1. (0001) surface of β-Si₃N₄ bearing 6.0 NH₂ and 6.0 NH per square nanometer, band of the antisymmetric N-H stretch of hydrogen-bonded NH2 bonded to N (mixed with the N-H stretch of NH bonded to Mo and N; one mode per cell) at the reacting site after the step N-MoF5* + N2H4 → N-MoF4(NHNH2)* + HF (earlier: MoF6 binds at N-H and loses F as HF; one surface proton had also moved), 1.5 nm² cell: r2SCAN+rVV10 (remark: such values missed their lab check in r2SCAN+rVV10; the product may have lower forms; rough for a hydrogen-bonded group) anharmonicity-corrected wavenumber (Morse model) 3354 cm⁻¹
2. hydroxylated monoclinic HfO₂(1̄11) with terminal and bridging OH densities of 2.3 and 2.3 nm⁻² respectively, band of the O-H stretch of weakly hydrogen-bonded OH bonded to two Hf (one mode per cell) at the reacting site after the step O-H* + HfI4 → O-HfI3* + HI, 1.3 nm² cell: r2SCAN+rVV10 (remark: such values missed their lab check in r2SCAN+rVV10; the product may have lower forms; rough for a hydrogen-bonded group) anharmonicity-corrected wavenumber (Morse model) 3407 cm⁻¹
3. (101)-oriented alpha-cristobalite SiO₂ with 4.9 Q3 Si-OH surface sites per nm², band of the O-H stretch of hydrogen-bonded OH bonded to Si (one mode per cell) at the reacting site after the step Hf-O-H* + ZrCl4 → Hf-O-ZrCl3* + HCl (earlier: HfCl4 binds at O-H and loses Cl as HCl, then H2O replaces the grafted group's Cl with OH, releasing HCl (three times)), 1.6 nm² cell: r2SCAN+rVV10 (remark: such values missed their lab check in r2SCAN+rVV10; the product may have lower forms; rough for a hydrogen-bonded group) anharmonicity-corrected wavenumber (Morse model) 3307 cm⁻¹
4. hydroxylated (010) surface of β-Ga₂O₃ with terminal and bridging OH densities of 5.8 and 5.8 nm⁻² respectively, band of the O-H stretch of hydrogen-bonded OH bonded to two Ga (the 2nd highest in wavenumber of 4 such; 2 modes per cell), 1.4 nm² cell: r2SCAN+rVV10 (remark: such values missed their lab check in r2SCAN+rVV10; noisy force constants; rough for a hydrogen-bonded group) anharmonicity-corrected wavenumber (Morse model) 3054 cm⁻¹
5. AlN(0001), with NH2 on three in four of the top Al atoms and NH3 on the rest, band of the antisymmetric N-H stretch of weakly hydrogen-bonded NH2 bonded to Al (6 modes per cell), 1.0 nm² cell: r2SCAN+rVV10 (remark: the slab has an unscreened polarization field; rough for a hydrogen-bonded group) anharmonicity-corrected wavenumber (Morse model) 3419 cm⁻¹
6. amorphous Si2N2O with 1.7 NH2, 3.4 OH and 3.4 NH per nm², band of the O-H stretch of hydrogen-bonded OH bonded to Si (the higher in wavenumber of 2 such; one mode per cell), 1.2 nm² cell: r2SCAN+rVV10 (remark: such values missed their lab check in r2SCAN+rVV10; one small patch, and a learned potential made the glass; rough for a hydrogen-bonded group) anharmonicity-corrected wavenumber (Morse model) 3447 cm⁻¹
7. GaN(0001) with three NH₂ and one NH₃ per four surface Ga atoms (one adsorbate on each), band of the symmetric N-H stretch of weakly hydrogen-bonded NH2 bonded to Ga (6 modes per cell), 1.0 nm² cell: r2SCAN+rVV10 (remark: the slab has an unscreened polarization field; rough for a hydrogen-bonded group) anharmonicity-corrected wavenumber (Morse model) 3279 cm⁻¹
8. a-Ta₂O₅ terminated by OH at an areal density of 4.7 nm⁻², band of the O-H stretch of hydrogen-bonded OH bonded to Ta (one mode per cell), 1.3 nm² cell: r2SCAN+rVV10 (remark: such values missed their lab check in r2SCAN+rVV10; one small patch, and a learned potential made the glass; rough for a hydrogen-bonded group) anharmonicity-corrected wavenumber (Morse model) 3254 cm⁻¹
9. amorphous InGaZnO4 with 6.9 OH per nm², band of the O-H stretch of weakly hydrogen-bonded OH bonded to Ga (one mode per cell), 1.2 nm² cell: r2SCAN+rVV10 (remark: such values missed their lab check in r2SCAN+rVV10; one small patch, and a learned potential made the glass; rough for a hydrogen-bonded group) anharmonicity-corrected wavenumber (Morse model) 3484 cm⁻¹
10. hydroxyl-terminated α-Al₂O₃(0001) (15.3 μ-OH/nm²), band of the O-H stretch of hydrogen-bonded OH bonded to two Al (the highest in wavenumber of 3 such; one mode per cell) at the reacting site after the step O-H* + MoF6 → O-MoF5* + HF, 1.4 nm² cell: r2SCAN+rVV10 (remark: such values missed their lab check in r2SCAN+rVV10; the product may have lower forms; rough for a hydrogen-bonded group) anharmonicity-corrected wavenumber (Morse model) 3635 cm⁻¹